Calculated properties

| formula | space group | case | experiment | functional | remark | result |
|---|---|---|---|---|---|---|
| MoGe | P213 | (001) surface, 5.0 Å film | - | MACE-MPA-0 (machine-learned potential) | - | surface energy γ 1.4 J/m2 |
| Ga1 In2 O6 Sc1 | R3 | - | - | WC | - | atomic volume 12 Å3/atom |
| Bi1 S2 Sb3 Se2 Te2 | Cm | - | - | PBE+D4 | - | ΔH_mix relative to BiSb3Se2Te4 (Cm) and BiSb3Se2S4 (Cm) 32.05 meV/atom |
| Hf1 O4 Zr1(010) surface | Pc | 10.6 Å slab | - | PBE | - | theoretical band gap 4.0 eV |
| B11 TiAg(100) surface | - | 4.3 Å slab | - | r2SCAN | - | vacuum work function 3.8 eV |
| Ge1 Mo1 Si1 | I4mm | Nb-for-Mo substitution (Nb_{Mo}), substituted fraction x = 1/9 | - | PBE | - | density of states within about 0.4 eV of the Fermi energy 0.233 states/eV per atom |
| Mo4 Ta1(0001) surface | R-3m | 18.2 Å slab | - | EAM (force field) | - | surface energy γ 2.6 J/m2 |
| PdNiGe2 | P21/m | - | - | MACE-MPA-0 (machine-learned potential) | - | E_f -0.4 eV atom⁻¹ |
| Nb1 O6 Pb1 Sr1 Zr1 | P2/m | - | - | revTPSS | - | density of states within about 0.4 eV of the Fermi energy 0.276 states/eV per atom |
| Ta2CuAl | Pmmm | (110) surface, 9.3 Å film | - | PBE | - | density of states within about 0.2 eV of the Fermi energy 0.828 states/eV per atom |
| V4GaS8 | F-43m | (001) surface, 4.9 Å film | - | PBE | - | E_vac − E_VBM 5.3 eV |
| Pt1 Si1 V1 | P6_3/mmc | - | - | PBEsol | - | net magnetic moment μ 0.1 μ_B/atom |
| Br1 Hg2 P1 | R3m | - | - | LDA | - | density of states within about 0.2 eV of the Fermi energy 0.139 states/eV per atom |
| 1T-HfS2 | P-3m1 | free-standing 2D crystal, 3-layer | - | HSE06@PBE | - | E_vac − E_CBM 4.8 eV |
| Al3 As5 Ga1 In1(100) surface | Imm2 | 6.1 Å slab | - | PBEsol+D3(BJ) | doubtful: it includes the strain energy of another functional's geometry | surface energy γ 1.0 J/m2 |
| Co1 Pt1 Si2 | Pmc2_1 | - | - | MACE-MPA-0 (machine-learned potential) | - | atomic volume 13 Å3/atom |
| C3 Ge2 Si1(010) surface | Cm | 9.6 Å slab | - | SCAN | doubtful: it includes the strain energy of another functional's geometry | surface energy γ 1.4 J/m2 |
| TaMoSe2Te2 | P3m1 | I substituting for Te (next to 3 Ta), 1 in 8 | - | r2SCAN+D3(BJ) | - | density of states within about 0.4 eV of the Fermi energy 0.243 states/eV per atom |
| Ge2 Mo1 Si2 W1 | C2/m | neutral W antisite on the Mo site (W_{Mo}), calculated in a cell of 36 atoms | - | PBEsol | - | density of states within about 0.4 eV of the Fermi energy 0.186 states/eV per atom |
| černýite (Cu2CdSnS4) | - | N-for-S substitution (N_{S}), substituted fraction x = 1/16 | - | r2SCAN+SOC | doubtful: it includes the strain energy of another functional's geometry | ΔE_sub 2.6 eV |
| Se | P3_121 | neutral single vacancy (Va_{Se}), supercell size: 27 atoms, reference: pure elements | - | PBE+D3(BJ) | - | formation energy 1.3 eV |
| CoCuO4 | Cmmm | - | - | PBEsol | - | atomic volume 9 Å3/atom |
| Bi1 Sb3 Se2 Te4 | Cm | free-standing 2D crystal, 1-layer | - | MACE-MPA-0+D3(BJ) (machine-learned potential) | - | E_f -0.2 eV atom⁻¹ |
| zinc-blende GaN | - | - | band gap 3.3 eV (zincblende, 0 K) | HSE06@PBE | - | theoretical band gap 2.7 eV |